First-principles data

Q: What does GGA-PBE give for CoCu2 (space group Fm-3m)?
A: The formation energy from the elements is 0.66 eV atom⁻¹.

Q: What does GGA-PBEsol give for La2NiSiS6 (space group P4/mmm)?
A: The formation energy from the elements is -1.21 eV atom⁻¹.

Q: What does optB88-vdW give for Cd5SeTe4 (space group No. 160) (remark: doubtful: it includes the strain energy of another functional's geometry)?
A: The formation energy from the elements is -0.35 eV atom⁻¹.

Q: What does DFT-LDA give for K3ZnCl5 (space group No. 140) (remark: doubtful: it includes the strain energy of another functional's geometry)?
A: The formation energy from the elements is -2.00 eV atom⁻¹.